DFT results

GaAl5 intermetallic (P-6m2), (11-20) facet, 5.7 Å film by DFT-r2SCAN → D(E) averaged from about 0.2 eV below to about 0.2 eV above EF 0.372 states/eV per atom